HgNi5Br12 (C2/m) / r2SCAN+U+rVV10 / fully spin-polarised energy range at the top of the valence band: 0.07 eV / opposite-spin conduction band edge above the CBM: 0.12 eV
K3ICl2 (P-3m1) / r2SCAN+rVV10 / formation energy: -2.07 eV/atom
BaAg2Zn3 (Cmcm) / r2SCAN / mean Bader charge on barium atoms: 1.22 e / mean Bader charge on silver atoms: -0.48 e / mean Bader charge on zinc atoms: -0.09 e
Pb4HgBr8 (C2/m) / r2SCAN+rVV10 / energy above the convex hull: 73 meV per atom / cohesive energy (E_coh): 2.82 eV/atom / crystallographic density Dx: 5.83 g/cc / formation energy with SOC: -0.807 eV/atom
CrPdAu6 (P4/mmm) / r2SCAN / g(EF): 0.33 per eV per atom
La6Au2C (P2_1/c) / r2SCAN / electric field gradient (EFG) Vzz at carbon nuclei: 0.22 ×10²¹ V/m² / asymmetry parameter of the electric field gradient at C: 0.30
BaAu2ZnSn (I-4m2) / r2SCAN / ρλ product along the least favorable axis: 31.9 ×10⁻¹⁶ Ω m²
Ba6Au3N2 (I4/mmm) / r2SCAN / g(EF): 0.58 per eV per atom
TiRhAs (Pnma) / r2SCAN / g(EF): 0.14 per eV per atom
YFeAl3 (Pnma) / r2SCAN / electric field gradient (EFG) Vzz at yttrium nuclei: 6.16 ×10²¹ V/m² / asymmetry parameter of the electric field gradient at Y: 0.74 / electric field gradient (EFG) Vzz at iron nuclei: 2.23 ×10²¹ V/m² / asymmetry parameter of the electric field gradient at Fe: 0.71
K3Tl(SeO4)2 (P-3m1) / r2SCAN / energy above the convex hull: 35 meV per atom / cohesive energy (E_coh): 3.67 eV/atom / crystallographic density Dx: 3.94 g/cc / formation energy with SOC: -1.340 eV/atom
Ba2YCu2F11 (P3_2) / r2SCAN+U / first-neighbor distance r(Cu–F): 1.86 Å / first-neighbor distance r(Y–F): 2.14 Å / first-neighbor distance r(Ba–F): 2.60 Å
CaBeF4 (I4_1/amd) / r2SCAN / average volume of calcium atoms by Bader partitioning: 11.1 Å^3 / average volume of beryllium atoms by Bader partitioning: 1.3 Å^3 / average volume of fluorine atoms by Bader partitioning: 14.9 Å^3
Y2Zr3Ni2 (C2/m) / r2SCAN / unscreened intraband plasma energy: 2.89 eV / minimum unscreened plasma energy over polarizations: 2.20 eV / position of the lowest plasmon resonance: 13.90 eV / −Re(ε)/Im(ε) at a wavelength of 633 nm: 0.05 / solar absorptance αs (opaque): 41 % / daylight transmittance of a 10 nm film: 23 %
CrIr2Al8 (Immm) / r2SCAN / elastic constant C44: 120 GPa / elastic constant C55: 111 GPa / elastic constant C66: 86.5 GPa
Rb3SmY2Se6 (C2/m) / r2SCAN+rVV10 / first-neighbor distance r(Y–Se): 2.89 Å / first-neighbor distance r(Sm–Se): 2.93 Å / first-neighbor distance r(Rb–Se): 3.39 Å
C28H24N2O2S (C2) / r2SCAN+rVV10 / C 2p electron count per atom (filled states): 2.8 / mean energy of the filled carbon 2p states measured from the valence band edge: -4.74 eV / H 1s electron count per atom (filled states): 0.7 / mean energy of the filled hydrogen 1s states measured from the valence band edge: -5.68 eV / O 2p electron count per atom (filled states): 4.6 / mean energy of the filled oxygen 2p states measured from the valence band edge: -3.08 eV
Pd4Pt4Sn (I4/mmm) / r2SCAN / electric field gradient (EFG) Vzz at palladium nuclei: -2.80 ×10²¹ V/m² / asymmetry parameter of the electric field gradient at Pd: 0.50 / magnitude of the Pd quadrupole coupling constant: 44.6 MHz / max. NQR freq. (Pd): 12.8 MHz / electric field gradient (EFG) Vzz at tin nuclei: 2.32 ×10²¹ V/m² / asymmetry parameter of the electric field gradient at Sn: 0.00
RbBa2CeBr8 (P2/m) / r2SCAN+U / first-neighbor distance r(Ce–Br): 2.91 Å / first-neighbor distance r(Ba–Br): 3.15 Å / first-neighbor distance r(Rb–Br): 3.30 Å
Na3PoF (Pm-3m) / r2SCAN shifted to the HSE06 gap + spin-orbit coupling / static refractive index n(0): 2.17 / electronic dielectric constant: 4.69 / index of refraction at 589 nm: 2.45 / absorption threshold for vertical transitions at α = 1 μm⁻¹: 1.96 eV / calculated absorption threshold measured from the band-gap energy: 0.19 eV / absorption threshold for vertical transitions at α = 10 μm⁻¹: 2.99 eV
HoNiC2 (Amm2) / r2SCAN (remark: metallic, and in good metals electrons carry most of the heat) / κe (Wiedemann–Franz, 300 K): 10 W/(m K) / B/G: 1.60 / longitudinal speed of sound: 6.05 km s⁻¹ / transverse sound velocity: 3.53 km s⁻¹ / average sound velocity: 3.92 km s⁻¹ / characteristic Debye temperature Θ: 511 K / minimum phonon thermal conductivity: 1.4 W/(m K)
PdPt7Bi2As2 (I4/mmm) / r2SCAN / mean Bader charge on palladium atoms: 0.19 e / mean Bader charge on platinum atoms: -0.35 e / mean Bader charge on bismuth atoms: 0.69 e / mean Bader charge on arsenic atoms: 0.42 e
La8P3NSe4 (R-3m) / r2SCAN+rVV10 / ε2 at 0.5 eV excluding the intraband (Drude) term: 26 / ε2 at 0.75 eV excluding the intraband (Drude) term: 10 / ε2 at 1 eV excluding the intraband (Drude) term: 7.2 / ε2 at 1.25 eV excluding the intraband (Drude) term: 3.1 / ε2 at 1.5 eV excluding the intraband (Drude) term: 1.8 / ε2 at 2 eV excluding the intraband (Drude) term: 0.85
Ru2GeP (P2_1/c) / r2SCAN / partial DOS of Ru 4d states at EF per eV and Ru atom: 0.43 / partial DOS of Ge 4s states at EF per eV and Ge atom: 0.014 / partial DOS of Ge 4p states at EF per eV and Ge atom: 0.10 / partial DOS of P 3p states at EF per eV and P atom: 0.10
AgUSe3 (R-3) / r2SCAN+rVV10 / magnetization M: 0.00 μB/atom
CsTl2Bi2Cl9 (P-3m1) / r2SCAN+rVV10 shifted to the HSE06 gap / static refractive index n(0): 2.03 / electronic dielectric constant: 4.11 / index of refraction at 589 nm: 2.11 / long-wavelength Δn: 0.035 / birefringence value (Δn) at λ = 589 nm: 0.038 / constringence: 16
AsSeCl (P3m1) / HSE06 / calculated bandgap: 1.68 eV
SrAl2Te4 (P4/nbm) / r2SCAN+rVV10 / average volume of strontium atoms by Bader partitioning: 21.4 Å^3 / average volume of aluminum atoms by Bader partitioning: 8.0 Å^3 / average volume of tellurium atoms by Bader partitioning: 47.5 Å^3
CaPdBi2 (P4/nmm) / r2SCAN+rVV10 / partial DOS of Ca 3d states at EF per eV and Ca atom: 0.29 / partial DOS of Pd 4d states at EF per eV and Pd atom: 0.29 / partial DOS of Bi 6s states at EF per eV and Bi atom: 0.021 / partial DOS of Bi 6p states at EF per eV and Bi atom: 0.50
Rb2Li2SeS (P4mm) / r2SCAN+rVV10 / splitting of the top two valence bands: 0.00 eV
CsRbCdI4 (P2_1/m) / r2SCAN+rVV10 / energy above the convex hull: 5 meV per atom / cohesive energy (E_coh): 2.57 eV/atom / crystallographic density Dx: 4.31 g/cc / formation energy with SOC: -1.308 eV/atom
WOTe7Cl5 (Pcca) / r2SCAN+rVV10 / electric field gradient (EFG) Vzz at tungsten nuclei: -7.23 ×10²¹ V/m² / asymmetry parameter of the electric field gradient at W: 0.73 / electric field gradient (EFG) Vzz at oxygen nuclei: 0.62 ×10²¹ V/m² / asymmetry parameter of the electric field gradient at O: 0.67 / magnitude of the O quadrupole coupling constant: 0.385 MHz / max. NQR freq. (O): 0.107 MHz